{"formula": "the reaction Zn(C2H5)(acac)* → Zn(C2H5)* + acac* on Pt(111)", "case": "acac: acetylacetonate", "xc": "harmonic transition-state theory on rev-vdW-DF2", "remark": "this method missed its lab check on barriers", "log10 of the backward rate constant in site⁻¹ s⁻¹ at 300 °C and unit coverages": 12.2, "log10 of the reactive sticking probability at 300 °C": 0.0}
{"formula": "HfC", "sg": "Fm-3m", "case": "Ru migration by the vacancy mechanism, on Hf's site, paired with a vacancy of Hf, rich limits set by the pure elements or spontaneous vacancies, ignoring other compounds", "xc": "RPBE on r2SCAN geometries", "remark": "the same calculation in r2SCAN missed its lab check; a lower path may be missing; diffusion in real samples may be far faster", "activation energy for diffusion including vacancy formation in the hafnium-rich limit [eV]": 10.52, "activation energy for diffusion including vacancy formation in the carbon-rich limit [eV]": 9.40}
{"formula": "alpha-quartz SiO2", "sg": "P3221", "case": "vacancy of O next to a vacancy of O, net spin 1 μB at charge +3 and 0 μB at charge +2, in a metastable form at charge +2", "xc": "HISS", "remark": "one charge is never the lowest (negative U); an unsure charge correction; this method missed its lab check", "triple donor level (3+/2+) above Ev [eV]": 2.70, "triple donor level (3+/2+) below Ec [eV]": 6.27}
{"formula": "gaseous Hf(OMe)2", "case": "name: dimethoxohafnium", "xc": "G0W0@ωB97X-D3(BJ)//ωB97X-D3(BJ)", "remark": "not checked against measurements", "ionisation energy of occupied level 1, counted from the highest, degenerate levels grouped [eV]": 6.6, "ionisation energy of occupied level 2, counted from the highest, degenerate levels grouped [eV]": 10.8, "ionisation energy of occupied level 3, counted from the highest, degenerate levels grouped [eV]": 11.3, "ionisation energy of occupied level 4, counted from the highest, degenerate levels grouped [eV]": 14.7, "ionisation energy of occupied level 5, counted from the highest, degenerate levels grouped [eV]": 15.6, "ionisation energy of occupied level 6, counted from the highest, degenerate levels grouped [eV]": 16.2}
{"formula": "O-deficient site (V_O) with added H close to the a-La2O3/a-SiO2 interface", "case": "in the amorphous La2O3, 3.1 Å away from interface 1", "xc": "HISS", "remark": "one site in one model; the glass itself may hold the carrier; the same calculation in HSE06 missed its lab check", "E(+1/0) − EV, with EV of amorphous La2O3 [eV]": 4.65, "E(0/-1) − EV, with EV of amorphous La2O3 [eV]": 4.94}
{"formula": "loss of one H atom from adsorbed CHC(O)CCHO to the Ir(100) surface, leaving CC(O)CCHO* and H*", "xc": "rev-vdW-DF2", "remark": "not checked against measurements", "energy of reaction with all species adsorbed separately [eV]": 0.31}
{"formula": "amorphous multicomponent oxide with In, Ga and Zn cations in a mole ratio of 5:1:6", "case": "O atom (neighbours Zn at 1.94 Å (which has 4 O), Zn at 2.00 Å (4 O), In at 2.11 Å (4 O), In at 2.11 Å (6 O); 2.87 Å from the defect) at an O vacancy holding two H (charge 0; as two H on metals; the missing O was bonded to 1 In and 2 Zn; nearest metals Zn at 1.9 Å, In at 2.1 Å, Zn at 2.1 Å, Zn at 2.8 Å and Zn at 3.0 Å)", "xc": "LAK ΔSCF on r2SCAN geometries", "remark": "not checked against measurements; a learned potential made the glass; includes a lasting rearrangement of the glass", "EB(O 1s) − ⟨EB(O 1s, defect-free film)⟩ [eV]": -0.23}
{"formula": "InMe3 adsorbed on fluorinated monoclinic ZrO2(001), with 7.5 bridging F per nm²", "case": "coverage 0.93 per nm², intact", "xc": "RPBE-D3//r2SCAN+rVV10", "remark": "not checked against measurements", "E_ads (negative for stable adsorption) [eV]": -0.68}
{"formula": "Mo2C", "sg": "Pbcn", "case": "Nb migration by the vacancy mechanism, on Mo's site, paired with a vacancy of Mo, axes a < c < b", "xc": "r2SCAN", "remark": "not checked against measurements", "Eb(solute–vacancy), with Eb > 0 for attraction [eV]": 0.02}
{"formula": "tetragonal Ru2Al3", "sg": "#139", "case": "Li_Ru defect, Δμi ≤ 0 and vacancy E_f ≥ 0 as the only bounds on the rich limits, no limits from other compounds", "xc": "RPBE on r2SCAN geometries", "remark": "not checked against measurements", "dissolution energy of Li from bulk Li (Ru-rich) [eV]": 1.41, "dissolution energy of Li from bulk Li (Al-rich) [eV]": -0.27}
{"formula": "Ta→Ir substitution (Ta in place of Ir) at the Σ3 (112)[1-10] symmetric tilt GB in CsCl-structure IrAl", "case": "Ir-site substitution at the site of greatest compression, GB area per solute 0.88 nm²", "xc": "r2SCAN", "remark": "not checked against measurements", "E_seg relative to a substitutional site in bulk IrAl (negative if bound) [eV]": -0.16}
{"formula": "dissociation of adsorbed HCHO into adsorbed CH2 and O on F-precovered Rh(111) (11.9 F atoms per nm²)", "case": "supercell area of 1.01 nm²", "xc": "harmonic transition-state theory on r2SCAN+rVV10//rev-vdW-DF2", "remark": "the same calculation in rev-vdW-DF2 missed its lab check on clean surfaces' barriers; the barrier may be too high, as the path starts above the reactants' lowest state; the layer rearranges into a higher form than its reference, and a lower one may exist; the slab's lower magnetic state isn't used", "base-10 logarithm of the forward reaction rate constant in s⁻¹ at 200 °C": -18.4, "base-10 logarithm of the forward reaction rate constant in s⁻¹ at 300 °C": -13.1, "base-10 logarithm of the forward reaction rate constant in s⁻¹ at 400 °C": -9.3, "log10 of the backward rate constant in site⁻¹ s⁻¹ at 300 °C and unit coverages": -2.2, "log10 of the reactive sticking coefficient at 300 °C, neglecting site blocking by the layer": -18.0}